Simulation summary

With DFT-PBEsol, we obtain for Zn2SSe (space group P3m1) a volume of 21 Å³ per atom.

Calculations on orthorhombic Nb2Mo5 (space group Fmmm) (+1% uniaxial strain along [100]) with DFT-PBEsol yield a volume of 16 Å³ per atom.

Calculations on orthorhombic PbTiO2S (space group Amm2) (at 8 GPa) with optB86b-vdW yield a volume of 15 Å³ per atom.

Calculations on monoclinic ordered SnS1.25Se0.5Te0.25 (space group Cm) with DFT (LDA) yield a volume of 25 Å³ per atom.